One impact of a neutral 25 eV Ar atom on Si$_{0.5}$Ge$_{0.5}$(100)-p(2×2) (clean, buckled dimers) (incident at 90° to the surface plane, undeflected path 0.80 and 1.81 Å from Ge atoms at the top and 1.5 Å below it, respectively, target temperature 0 K, depth increasing inward from the highest host atom) was studied in r2SCAN molecular dynamics (remark: one trajectory, not a mean), where its lattice kinetic energy of the slab at time 35.9 fs equals 12.31 eV, its lattice kinetic energy of the slab at time 45.7 fs equals 12.88 eV, its lattice kinetic energy of the slab at time 74.6 fs equals 10.59 eV, its lattice kinetic energy of the slab at time 116 fs equals 8.69 eV, its lattice kinetic energy of the slab at time 143.8 fs equals 5.61 eV and its lattice kinetic energy of the slab at time 184.7 fs equals 4.65 eV. One impact of a neutral 35 eV Ar atom on rearranged form of amorphous SiO2 with F (incident along the normal, aimed at a point 0.1 Å from the middle of the widest gap between the top atoms, on a line that passes 1.84 Å from F 0.5 Å below the top and 1.56 Å from O 1.2 Å below the top, slab at 0 K, depths below the host's highest atom, negative above it) was studied in r2SCAN molecular dynamics (remark: the total energy wasn't well conserved; one trajectory, not a mean; a learned potential made the glass), where its lattice kinetic energy of the slab at time 33 fs equals 4.57 eV, its lattice kinetic energy of the slab at time 38.9 fs equals 3.49 eV, its lattice kinetic energy of the slab at time 48.6 fs equals 8.85 eV, its lattice kinetic energy of the slab at time 76.9 fs equals 13.63 eV, its lattice kinetic energy of the slab at time 207.7 fs equals 11.04 eV and its lattice kinetic energy of the slab at time 318.2 fs equals 9.91 eV. Within r2SCAN molecular dynamics, one impact of a neutral 25 eV He atom on pristine W(100) (incident at 90° to the surface plane, undeflected path 1.19 and 1.11 Å from W atoms at the top and 1.5 Å below it, respectively, target temperature 0 K, depth increasing inward from the highest host atom) (remark: one trajectory, not a mean) is found to have a lattice kinetic energy of the slab at time 0.4 fs of 0.00 eV, a lattice kinetic energy of the slab at time 2.2 fs of 0.00 eV, a lattice kinetic energy of the slab at time 4.1 fs of 0.00 eV, a lattice kinetic energy of the slab at time 6 fs of 0.00 eV, a lattice kinetic energy of the slab at time 8 fs of 0.01 eV and a lattice kinetic energy of the slab at time 10.2 fs of 0.09 eV. One impact of a neutral 5 eV H atom on bare (100) face of Si with tilted dimers in p(2×2) periodicity (incident at 90° to the surface plane, undeflected path 1.79 and 0.84 Å from Si atoms at the top and 1.4 Å below it, respectively, target temperature 0 K, depth increasing inward from the highest host atom) was studied in r2SCAN molecular dynamics (remark: the total energy wasn't well conserved; one trajectory, not a mean), where its lattice kinetic energy of the slab at time 11.8 fs equals 0.21 eV, its lattice kinetic energy of the slab at time 13.8 fs equals 0.28 eV, its lattice kinetic energy of the slab at time 29.5 fs equals 0.27 eV, its lattice kinetic energy of the slab at time 31.3 fs equals 0.74 eV, its lattice kinetic energy of the slab at time 54 fs equals 1.18 eV and its lattice kinetic energy of the slab at time 78 fs equals 0.87 eV. One impact of a neutral 15 eV Ar atom on rearranged form of amorphous Si3N4 with NH2 and NH (incident along the normal, aimed at a point 0.1 Å from the middle of the widest gap between the top atoms, on a line that passes 1.87 Å from H 2.1 Å below the top and 0.54 Å from N 3.1 Å below the top, slab at 0 K, depths below the host's highest atom, negative above it) was studied in r2SCAN molecular dynamics (remark: the total energy wasn't well conserved; one trajectory, not a mean; a learned potential made the glass), where its lattice kinetic energy of the slab at time 1.3 fs equals 0.00 eV, its lattice kinetic energy of the slab at time 8.8 fs equals 0.00 eV, its lattice kinetic energy of the slab at time 16.3 fs equals 0.01 eV, its lattice kinetic energy of the slab at time 25.3 fs equals 0.63 eV, its lattice kinetic energy of the slab at time 29.8 fs equals 2.36 eV and its lattice kinetic energy of the slab at time 38.8 fs equals 5.92 eV. One impact of a neutral 25 eV Ar atom on chlorinated monoclinic HfO2(-111), with 2.3 terminal Cl and 6.9 bridging Cl per nm² (incident along the normal, aimed at a point 0.1 Å from the highest Hf atom, on a line that passes 0.10 Å from Hf at the top and 1.27 Å from O 1.5 Å below the top, slab at 0 K, depths below the host's highest atom, negative above it) was studied in r2SCAN molecular dynamics (remark: one trajectory, not a mean), where its lattice kinetic energy of the slab at time 36.7 fs equals 6.82 eV, its lattice kinetic energy of the slab at time 48.8 fs equals 11.21 eV, its lattice kinetic energy of the slab at time 58.9 fs equals 9.37 eV, its lattice kinetic energy of the slab at time 68.7 fs equals 9.09 eV, its lattice kinetic energy of the slab at time 88.2 fs equals 7.51 eV and its lattice kinetic energy of the slab at time 98 fs equals 5.96 eV. Within r2SCAN molecular dynamics, one impact of a neutral 14.3 eV Xe atom on pristine Pt(111) (45° off-normal incidence, aimed along a line 1.17 Å from one top-layer Pt atom and 1.94 Å from another, substrate temperature 0 K, depths relative to the highest substrate atom, negative above it) (remark: one trajectory, not a mean) is found to have a lattice kinetic energy of the slab at time 1.3 fs of 0.00 eV, a lattice kinetic energy of the slab at time 16.5 fs of 0.00 eV, a lattice kinetic energy of the slab at time 30.6 fs of 0.00 eV, a lattice kinetic energy of the slab at time 44.8 fs of 0.00 eV, a lattice kinetic energy of the slab at time 59.1 fs of 0.01 eV and a lattice kinetic energy of the slab at time 74 fs of 0.15 eV. One impact of a neutral 25 eV Ar atom on pristine Mo(110) (normal impact on a slab at 0 K, aimed 0.1 Å off center in the widest gap between top atoms, with top Mo atoms 1.56 and 1.72 Å off the incident axis, signed depth from the topmost host atom, negative outward) was studied in r2SCAN molecular dynamics (remark: one trajectory, not a mean), where its lattice kinetic energy of the slab at time 1.2 fs equals 0.00 eV, its lattice kinetic energy of the slab at time 7.1 fs equals 0.00 eV, its lattice kinetic energy of the slab at time 13 fs equals 0.00 eV, its lattice kinetic energy of the slab at time 19 fs equals 0.01 eV, its lattice kinetic energy of the slab at time 25.3 fs equals 0.08 eV and its lattice kinetic energy of the slab at time 32.8 fs equals 1.42 eV. One impact of a neutral 15 eV Ar atom on one-layer-thick 2D MoS$_{2}$ (incident along the normal, aimed at a point 0.1 Å from the highest atom, which is S, on a line that passes 0.10 Å from S at the top and 1.73 Å from Mo 1.6 Å below the top, slab at 0 K, depths below the host's highest atom, negative above it) was studied in r2SCAN molecular dynamics (remark: one trajectory, not a mean), where its lattice kinetic energy of the slab at time 1.3 fs equals 0.00 eV, its lattice kinetic energy of the slab at time 8.9 fs equals 0.00 eV, its lattice kinetic energy of the slab at time 16.7 fs equals 0.02 eV, its lattice kinetic energy of the slab at time 25.1 fs equals 0.82 eV, its lattice kinetic energy of the slab at time 29.4 fs equals 2.48 eV and its lattice kinetic energy of the slab at time 56.8 fs equals 5.47 eV. Within r2SCAN molecular dynamics, one impact of a neutral 35 eV Ar atom on free sheet of graphene (normal impact on a slab at 0 K, aimed 0.1 Å off center in the widest gap between top atoms, with top C atoms 1.32 and 1.36 Å off the incident axis, signed depth from the topmost host atom, negative outward) (remark: one trajectory, not a mean) is found to have a lattice kinetic energy of the slab at time 62.7 fs of 17.34 eV, a lattice kinetic energy of the slab at time 85.6 fs of 17.27 eV, a lattice kinetic energy of the slab at time 108.9 fs of 18.38 eV and a lattice kinetic energy of the slab at time 150.5 fs of 15.33 eV. One impact of a neutral 15 eV Ar atom on pristine Cu(111) (normal incidence, impact parameters 0.71 and 1.90 Å to two top-layer Cu atoms, slab at 0 K, depth measured from the topmost host atom, positive inward) was studied in r2SCAN molecular dynamics (remark: one trajectory, not a mean), where its lattice kinetic energy of the slab at time 1.3 fs equals 0.00 eV, its lattice kinetic energy of the slab at time 8.9 fs equals 0.00 eV, its lattice kinetic energy of the slab at time 16.6 fs equals 0.00 eV, its lattice kinetic energy of the slab at time 24.4 fs equals 0.01 eV, its lattice kinetic energy of the slab at time 33.1 fs equals 0.80 eV and its lattice kinetic energy of the slab at time 35.2 fs equals 1.94 eV.